DFT results

Compound	Symmetry	System	Method	Remark	Result	observed
Ag4GaInZn2	Cmmm, #65	-	GGA-PBEsol	-	heat of formation -0.01 eV per atom	-
Ni3Sn	I4/mmm, #139	-	WC	without LO-TO splitting	maximum zone-center phonon frequency (no LO-TO splitting) 257 cm⁻¹	-
Cu2P5SbTi4	Fmm2, #42	-	GGA-PBEsol	-	electronic density of states near the Fermi level (within about 0.4 eV) 0.597 states/eV per atom; highest Γ-point phonon frequency of the simulation cell 355.4 cm⁻¹	-
C4MoSiTi2	P3m1, #156	-	GGA-PBEsol	-	electronic density of states near the Fermi level (within about 0.2 eV) 0.317 states/eV per atom; G_H 55.56 GPa; Young's modulus (Voigt–Reuss–Hill average) 152.3 GPa; C11 285.2 GPa; C12 158.9 GPa; C13 147.4 GPa	-
Cu2GeHgSSe3	Cm, #8	-	GGA-PBEsol	-	G_H 24.90 GPa; Young's modulus (Voigt–Reuss–Hill average) 66.66 GPa; polycrystalline Poisson's ratio ν (Hill average) 0.339; speed of sound (longitudinal, polycrystalline) 4.010 km s⁻¹; transverse sound velocity v_t of the polycrystalline aggregate 1.980 km s⁻¹; Debye temperature Θ_D from the average sound velocity 236.6 K	-
AgKPo	P4/nmm, #129	-	M06-SX	-	calculated E_g (direct) 0.738 eV	-
CuAl2-type NiZr2	-	+2.25% strain applied along the [110] axis	HSE	-	electronic density of states near the Fermi level (within about 0.2 eV) 0.663 states/eV per atom; energy difference ΔE with respect to the unstrained lattice 0.699 meV/atom; σ (uniaxial, tension positive) 0.365 GPa	-
gallium(II) oxide (GaO)	Imm2, #44	-	GGA-PBEsol	-	average volume per atom 15.3 Å3/atom	-
Ti2AlC	R-3m	-	GGA-PBEsol	-	basal-plane resistivity due to electron-phonon scattering at 300 K 11.55 uOhm cm; phonon-limited electrical resistivity ρ_c at 300 K 48.39 uOhm cm; total EPC strength λ 0.190; electron mean free path λ (300 K) 12.04 nm	Ti2AlC (211 MAX phase, P63/mmc): resistivity = 36 μΩ cm (300 K); Ti2AlC (P63/mmc): resistivity = 22.6 μΩ cm (298 K, electrical conductivity)
Hf2CS MAX phase	P63/mmc	-	r²SCAN	-	electrical resistivity at 300 K 14.1 uOhm cm	-
Al2In2N3P	Cm, #8	-	GGA-PBEsol	without LO-TO splitting	maximum zone-center phonon frequency (no LO-TO splitting) 671 cm⁻¹	-
BiInS3	P21/m, #11	ε_biax = +1.6% in the (010) plane, all other strains zero	r²SCAN	-	min. optical phonon freq. at Γ (imag. as negative) 41.18 cm⁻¹; one-third of the trace of the high-frequency dielectric tensor 8.450; directionally averaged long-wavelength refractive index 2.907	-
GeNiPt	F-43m, #216	-	LDA	-	heat of formation -0.29 eV per atom	-
Pt6SbSn	Fm-3m, #225	-	LDA	-	electronic density of states near the Fermi level (within about 0.2 eV) 0.516 states/eV per atom	-
LiH3N3C3O3Cl	R3m	-	r²SCAN	-	heat of formation -0.92 eV per atom	-
Mg2NbO6Y	R3, #146	-	SevenNet-0 (machine-learned potential)	-	heat of formation -2.90 eV per atom	-